formula & case & theory & remark & overall reaction energy per atom removed [eV] \\
\hline
α-AlF$_3$ (01$\bar{1}$2) surface with one additional AlF$_3$ unit on it & reaction Al* + 3 F* + 3 Htfac(g) → Al(tfac)3(g) + 3 HF(g) (tfac = trifluoroacetylacetonate) at the added Al atom (originally bonded to 5 F), A = 1.92 nm² per surface cell & RPBE//r2SCAN+rVV10 & r2SCAN+rVV10 missed its lab check on which materials etch & 1.57 \\
HfF4(-111) & reaction Hf* + 4 F* + 4 SiCl4(g) → Hf vacancy + HfCl4(g) + 4 SiFCl3(g) at a top Hf atom (originally bonded to 6 F), 1.78 nm² cell & ωB97M-V//r2SCAN+rVV10 & r2SCAN+rVV10 missed its lab check on which materials etch & 1.62 \\
ScF$_3$(100) at its fivefold site & reaction Sc* + 3 F* + 2 H2O(g) → Sc vacancy + ScF(OH)2(g) + 2 HF(g) at a top Sc atom (originally bonded to 5 F), A = 1.62 nm² per surface cell & HSE06-D3(BJ)//r2SCAN+rVV10 & r2SCAN+rVV10 missed its lab check on which materials etch; includes a rearrangement of the surface; the vacancy's form may be peculiar to r2SCAN+rVV10 & 7.00 \\
Fe(110) (one adatom) & reaction Fe* + 2 CH3COOH(g) → Fe(CH3COO)2(g) + H2(g) at the added Fe atom (originally bonded to 4 Fe), A = 1.44 nm² per surface cell & r2SCAN+rVV10 & not checked against measurements; its electronic state is in doubt & 0.32 \\